Computed values

HfTa2C3 [P21/m, No. 11] | PET-OMAD-S (machine-learned potential) | volume per atom: 11.3 Å³/atom
GeSiO4 [C2, No. 5], 4 GPa | optB88-vdW | electron effective mass: 0.53 mₑ
LaRu2Ge2 [I4/mmm, No. 139] | PET-OMat-S (machine-learned potential) | volume per atom: 19.1 Å³/atom
V3ZrSe6Te2 [Pm, No. 6] | PBE+D3(BJ) | net spin moment: 0.27 μ_B/atom